DFT results

Crystal & Symmetry & Functional & E_f [eV atom⁻¹] \\
\hline
strontium hafnium fluoride SrHfF6 & No. 166 & PET-MAD-S 1.6+D3(BJ) (machine-learned potential) & -4.14 \\
Zn5Se3Te2 & No. 44 & HSE06 & -0.75 \\
gold cobalt sulfide AuCoS2 & No. 194 & PBEsol & -0.42 \\
La-Cu-Zn compound LaCu4Zn2 & No. 139 & LDA & -0.19 \\